{"formula": "Y2ScIrIn3Sn2", "sg": "Amm2", "xc": "DFT (PBEsol)", "calculated band gap [eV]": 0.0}
{"formula": "Co4AgNi", "sg": "P-6m2", "xc": "DFT (PBEsol)", "remark": "without LO-TO splitting", "highest zone-center phonon [cm⁻¹]": 316}